Simulation summary

orthorhombic SrNi2ZnF8 (strontium nickel zinc fluoride) in Cmmm, no. 65, H incorporated on the F sublattice (next to 2 Ni and 1 Zn), 1/32 substitution; r2SCAN+rVV10; substitutional energy 4.4 eV
monoclinic AlGa6As4Sb3 in Cm, no. 8, neutral Ga vacancy (site 6 of 6), supercell size: 42 atoms, reference: pure elements; PET-OMat-S (machine-learned potential); defect formation enthalpy ΔHf 2.4 eV